YWN3(001) (space group Cmcm), 6.0 Å film | r²SCAN | ionization potential 6.5 eV
Pb2CGe(11-20) (space group R3m), 4.0 Å film | GGA-PBEsol | ionization potential 4.5 eV
SnGe3S2Se2 (space group R3m), (11-20) surface, 5.9 Å film | LDA | ionization potential 4.8 eV
Ag2TeS2Se (space group Cmc21), (010) surface, 8.4 Å film | MS1 | ionization potential 5.4 eV
K2PbSn2Se4 (space group C2/m), (010) surface, 8.3 Å film | r²SCAN | ionization potential 4.1 eV
wolframite-type ScNbO4(110) (space group P2/c), 11.0 Å film | r²SCAN | ionization potential 6.7 eV
PbBiO2Cl (space group Cmcm), (110) surface, 20.4 Å film | HSE | ionization potential 6.0 eV
HfZrPtSe6 (space group Cm), sheet, 1 layer | LDA | ionization potential 5.5 eV
KICl2(001) (space group C2/c), 4.3 Å film | sX-LDA | ionization potential 7.0 eV
SrO3(100) (space group Aea2), 8.8 Å film | GGA-PBEsol | ionization potential 4.0 eV
NaIBr3(001) (space group P-1), 16.1 Å film | TM | ionization potential 6.6 eV
ordered Na0.8Li0.2I(100) (space group Immm), 8.9 Å film | optB88-vdW | ionization potential 5.6 eV
Ga2AlPAs2(010) (space group Imm2), 5.9 Å film | r²SCAN | ionization potential 5.7 eV
HfZrTiS6, Cl substituting for S (next to 2 Hf and 1 Zr) in a sheet, 3.33% Cl | HSE | ionization potential 6.3 eV
MgCdS2 (space group Pna21), (100) surface, 7.1 Å film | MS-PBEl | ionization potential 6.3 eV
NaNiO6I(11-20) (space group P312), 7.4 Å film | r²SCAN | ionization potential 7.1 eV
Ac2S2Te (space group P-3m1), (11-20) surface, 4.8 Å film | TASK | ionization potential 4.7 eV
ScSeS(100) (space group P-1), 14.9 Å film | HSE | ionization potential 5.1 eV
SnGeBi4Te8, sheet | TASK | ionization potential 5.0 eV
AuPS2, neutral S-on-P antisite in a sheet, 32-atom cell | MS0 (remark: doubtful) | ionization potential 5.4 eV
In2Ti2O7(110) (space group C2/m), 5.2 Å film | r²SCAN | ionization potential 7.4 eV
Cs2AgNbS4 (space group Fddd), (010) surface, 17.6 Å film | HISS+SOC | ionization potential 5.6 eV
InGa2Al2Sb5(010) (space group Cm), 4.4 Å film | r²SCAN | ionization potential 5.2 eV
Pb2HgS3(100) (space group C2/m), 18.0 Å film | r2SCAN+SOC | ionization potential 4.7 eV